DFT results

1. HgMgSe2 (Pmn21): r²SCAN+rVV10 Hg quadrupolar coupling magnitude 12.6 MHz, highest zero-field quadrupole resonance frequency of the Hg nuclei 7.23 MHz
2. Ge2O6Ti (C2/c), O vacancy (V_O), site 8f at 0.13 0.52 0.44: DD-RSH-CAM (2+/0) CTL above the VBM 4.30 eV, (2+/0) CTL below the CBM 2.84 eV